GaAl2N3 (P3m1), 4.5 GPa / r2SCAN / relative volume change: -2.059 %